DFT results

TiSnS4(110) surface (space group Imma), t_film = 10.0 Å
functional: revTPSS
calculated band gap: 0.96 eV

anti-La2O3-type Mg3Sb2, neutral Li in an interstitial position (Li_i), Mg-rich case, periodic cell with 45 atoms
functional: PET-OMat-S (machine-learned potential)
defect formation energy: -0.37 eV

Hg2Zn8SeS5Te4 (space group R3m)
functional: PET-OMAD-S (machine-learned potential)
volume: 23.9 Å³/atom

GaAl2BN4 (space group Aem2), neutral B-on-Al antisite defect (B_Al) (site 1 of 2), 32-atom supercell, referenced to the pure elements
functional: PBEsol+D3
remark: doubtful: it includes the strain energy of another functional's geometry
defect formation energy: 2.54 eV

BaSrMgTeO6 (space group F-43m), N substituting for O (N_O), 16.7% N doping
functional: r2SCAN
net spin moment of the cell: 1 μB
largest spin moment on one atom: 0.302 μB

Hf2W2C3 (space group R-3m), P substituting for C (P_C) (next to 3 Hf and 3 W), 1/12 substitution
functional: MACE-MPA-0 (machine-learned potential)
substitution energy: 1.00 eV

4H-copper(0001) surface (space group P63/mmc), t_film = 10.3 Å
functional: RPBE
work function: 4.74 eV
measured: Cu (Fm-3m): work function = 4.7 eV (approximate value, photoelectric)

Li3In2CoO6 (space group C2/m)
functional: PBEsol
density: 5.622 g/cm³
mean distance to the nearest neighbour: 2.010 Å
lattice constant a: 5.283 Å
lattice constant b: 9.352 Å
lattice constant c: 5.096 Å
β of the conventional cell: 108.0 °